[r²SCAN] Al substituting for Si at the (114)[1-10] symmetric tilt grain boundary in C11b WSi2, substituting on the most compressed Si site, one solute atom per 0.82 nm² (remark: not checked against measurements): segregation energy from a substitutional site in bulk WSi2 (negative if bound) = 0.20 eV